Simulation summary

Task: estimate the r²SCAN result for Mo replacing Mn in cubic WMn4Al (F-43m, cubic) (substitution level 1/16) (remark: doubtful: it includes the strain energy of another functional's geometry).
Answer: substitution energy 0.27 eV

Task: estimate the r²SCAN result for Bi replacing Hf (4-fold site) in tetragonal Hf3Ge2 (P4/mbm, tetragonal) (substitution level 1/18).
Answer: lattice constant a 7.169 Å, lattice constant c 3.687 Å, mean distance from the doped site to its 4 nearest neighbours 2.931 Å and change in volume per atom 1.071 %

Q: What does HSE06 give for an orthorhombic Ta6WMo5(0 0 1) slab (Immm, orthorhombic) (6.8 Å thick layer)?
A: The calculated band gap is 0.00 eV.

Task: estimate the vdW-DF-cx result for an orthorhombic Ca2Au3Al4Si2(1 1 0) slab (Cmmm, orthorhombic) (4.1 Å thick layer).
Answer: calculated band gap 0.00 eV

Task: estimate the HSE06 result for a (10-11) film of Au4InGa2 (about 11 Å thick (on the ordered crystal's own axes), with Al for the outermost Ga).
Answer: work function 4.38 eV

Task: estimate the EAM (force field) result for FeCo4Pd5 (Pmmm).
Answer: elastic Debye temperature 345.8 K

Q: What does MS-PBEl give for Pd replacing Ag (site 1 of 2) in triclinic Ag4Al5 (P-1, triclinic) (substitution level 1/16) (remark: doubtful: it includes the strain energy of another functional's geometry)?
A: The substitution energy is -1.46 eV.

Task: estimate the PBEsol result for monoclinic Ba6Ni2S7O (C2, monoclinic) (remark: doubtful: the cell and its end members may not have kept one structure).
Answer: energy of mixing from Ba3NiO4 and Ba3NiS4 in the R-3c structure 32.89 meV/atom

Q: What does PBEsol give for the neutral P vacancy (site 7 of 8) in trigonal ordered Ta0.5Nb0.5MoP2 (P3m1, trigonal) (48-atom host supercell)?
A: The density of states within about 0.4 eV of the Fermi level is 0.478 states/eV per atom.

Task: estimate the vdW-DF2 result for Cu replacing Ge in perovskite ZnGeO3 (Pnma, orthorhombic) (substitution level 1/8).
Answer: calculated widest gap near the Fermi level 1.549 eV and calculated gap between filled and empty levels 0.180 eV

Task: estimate the HSE12 result for tetragonal Cs2NbSeCl5 (I4mm, tetragonal).
Answer: calculated smallest direct gap 3.180 eV and hole mass (harmonic mean over directions) 1.636 m_e

Task: estimate the HSE06 result for Pd replacing Cu in stannite Cu2HgGeS4 (substitution level 1/8).
Answer: calculated widest gap near the Fermi level 0.262 eV and calculated gap between filled and empty levels 0.000 eV
As measured, undoped Cu2HgGeS4 (high-temperature orthorhombic, Pmn21) has a band gap of 1.6 eV.

Task: estimate the r²SCAN result for orthorhombic In3Se2S2 (Imma, orthorhombic).
Answer: volume 25.7 Å³/atom

Task: estimate the PBEsol result for a tetragonal Ba2AgSbO6(1 0 0) slab (I4/m, tetragonal) (5.6 Å thick layer).
Answer: surface energy 0.91 J/m2

Task: estimate the r²SCAN result for a tetragonal Sc2CoSi2(1 0 0) slab (P4/mbm, tetragonal) (12.2 Å thick layer).
Answer: work function 3.49 eV

Task: estimate the SG4 result for In5AlAs4Sb2 (Pm).
Answer: volume 29.3 Å³/atom

Q: What does LDA give for Zr substituting for Sc in Sc2Se (P63/mmc) (1 in 16)?
A: The density of states within about 0.4 eV of the Fermi level is 1.291 states/eV per atom.

Task: estimate the r2SCAN+rVV10 result for a free-standing 2D crystal of monoclinic GeSiS3 (P21/c, monoclinic) (1 monolayer).
Answer: energy of formation -0.56 eV/atom

Q: What does PBEsol give for monoclinic Sr2UCu2S5 (C2/m, monoclinic)?
A: The shortest distance between two atoms is 2.280 Å.

Task: estimate the r2SCAN+D3(BJ) result for a neutral Li-on-Zr antisite in Rb2Li2ZrTe4 (C2) (36-atom cell, from the pure elements) (remark: doubtful: it includes the strain energy of another functional's geometry).
Answer: defect formation energy 2.84 eV

Q: What does LDA give for a (110) thin film of Sr4RhAg2 (roughly 13 angstroms thick, using the ordered phase's crystallographic axes, outermost strontium atoms replaced by barium)?
A: The density of states within about 0.2 eV of the Fermi level is 0.659 states/eV per atom.

Task: estimate the PBEsol result for tetragonal TiCo2Pt (P42/mmc, tetragonal).
Answer: density of states within about 0.4 eV of the Fermi level 0.965 states/eV per atom, spin polarisation near the Fermi level -37.93 % and largest spin moment on one atom 0.950 μB

Q: What does PET-OMAD-S (machine-learned potential) give for neutral Hf on the Ga site (next to 8 Ga and 4 Zr) in tetragonal ordered Hf0.5Zr0.5Ga3 (P4/mmm, tetragonal) (32-atom supercell, elemental reference states)?
A: The defect formation energy is 0.18 eV.

Task: estimate the HSE06 result for orthorhombic Hf4FeCu3 (Pmmm, orthorhombic).
Answer: density of states within about 0.4 eV of the Fermi level 0.667 states/eV per atom

Q: What does r²SCAN give for a hexagonal VNiGa(11-20) slab (P-6m2, hexagonal) (4.1 Å thick layer)?
A: The surface energy is 1.94 J/m2.

Q: What does r²SCAN give for triclinic Cu3AgCd2Ge2S2Te6 (P1, triclinic)?
A: The calculated band gap is 0.20 eV.

Task: estimate the MACE-MPA-0+D3(BJ) (machine-learned potential) result for the neutral In vacancy in tetragonal InPO4 (I41/amd, tetragonal) (36-atom supercell, elemental reference states).
Answer: defect formation energy 9.50 eV

Q: What does r²SCAN give for a (100) thin film of RbCaSb (ca. 11 Å thick)?
A: The ionization energy is 3.37 eV.

Q: What does DSH give for Mg substituting for Si in HfSiO4 (I41/amd) (1 in 6)?
A: The calculated widest gap near the Fermi level is 5.582 eV, the net spin moment of the cell is 2 μB and the largest spin moment on one atom is 0.407 μB.
In the lab, undoped HfSiO4 (amorphous) shows a band gap of 6.0 eV.

Task: estimate the HSE06 result for SrSn2Se3 (P-3m1).
Answer: calculated widest gap near the Fermi level 0.848 eV and calculated gap between filled and empty levels 0.848 eV

Q: What does PET-OMat-S (machine-learned potential) give for a neutral Zn vacancy (site 3 of 5) in MgZn5S2Se4 (Cm) (24-atom cell, from the pure elements)?
A: The defect formation energy is 3.85 eV.

Task: estimate the LDA result for CaAu2Ge2 (Fmmm).
Answer: calculated band gap 0.00 eV